Simulation summary

Calculations on a near-interface Si_C defect in SiO2/4H-SiC(11-20) (2.0 Å past interface 1 into 4H-SiC, position bonded to 4 silicon atoms) with HISS (remark: one site in one model; one charge is only metastable; includes a wider rearrangement of the stack; the same calculation in HSE06 missed its lab check) yield a transition level above valence band of 4H-SiC (-1/-2) of 3.91 eV.